First-principles data

According to PBE+D3(BJ), Ta4RuS8 (P-3m1) (+3% biaxial strain in the (0001) plane) has a density of states within about 0.4 eV of the Fermi level of 0.477 states/eV per atom, an energy relative to the unstrained cell of 25.94 meV/atom and a mean in-plane stress, positive in tension of 7.851 GPa. According to SevenNet-0 (machine-learned potential), Pb3SSe2 (C2/m) has a formation energy of -0.56 eV per atom. According to RPBE, rutile NbO2 (P42/mnm) has a density of states within about 0.2 eV of the Fermi level of 0.523 states/eV per atom. At the PET-OMAD-S+D3(BJ) (machine-learned potential) level, NaSbSSe (R3m) shows a volume of 22.6 Å³ per atom.